amorphous InGaZnO4 (cooled at 3 K/ps), O atom (bonded to 1 In, 1 Ga and 1 Zn; 3.39 Å from the defect) at interstitial H (charge +1; as a hydroxyl; nearest metals Zn at 2.3 Å, In at 2.7 Å, In at 2.7 Å, In at 2.8 Å and Zn at 3.0 Å) by r2SCAN meta-GGA (remark: not checked against measurements; a learned potential made the glass; without the cell's charged background, about 0.2 eV higher per unit of positive charge; with the core hole its sign may differ) → initial-state oxygen 1s core-electron binding energy minus its mean value in the film without defects 0.28 eV, O 1s binding energy shift without final-state effects, relative to the same atom in the absence of the defect 0.01 eV